Simulation summary

GeSb2SeTe3 (space group Pm)
functional: rev-vdW-DF2
shortest bond length from Sb to its first coordination sphere: 2.990 Å
distance from Sb to its farthest first-shell neighbor: 3.182 Å